Computed values

## Cu2FeSiS4 (space group I-42m)
HISS results
remark: not the ground state
mean electron effective mass: 1.16 m_e

## CdGe$_{2}$SeTe$_{2}$ (space group P3m1)
hybrid DFT (HSE06) results
mean electron effective mass: 0.15 m_e

## ZrSi$_{4}$C$_{5}$ (space group P3m1)
PBEsol+SOC results
mean electron effective mass: 0.82 m_e

## RbCdTlCl6 (space group P312)
DFT-PBEsol results
mean electron effective mass: 0.88 m_e

## LiNbIrGa (space group F$\bar{4}$3m)
BEEF-vdW results
mean electron effective mass: 0.30 m_e

## Co$_{4}$As$_{2}$P$_{2}$SeS$_{3}$ (space group P1)
DFT-PBEsol results
mean electron effective mass: 1.52 m_e

## Sn4SSeTe2 (space group R3m)
HLE17 results
mean electron effective mass: 0.23 m_e

## PdIn$_{2}$F$_{6}$ (space group Fm$\bar{3}$m)
DFT-PBEsol results
mean electron effective mass: 1.53 m_e

## Al$_{5}$PAs$_{3}$Sb (space group R3m)
DFT (r2SCAN) results
mean electron effective mass: 0.34 m_e

## LuSc$_{3}$N$_{4}$ (space group P$\bar{6}$m2)
MS-B86bl results
mean electron effective mass: 0.37 m_e

## CaSrGe (space group F$\bar{4}$3m)
DFT-PBEsol results
mean electron effective mass: 0.46 m_e

## Rb4Br3I (space group Cmmm)
DFT-PBEsol results
mean electron effective mass: 0.35 m_e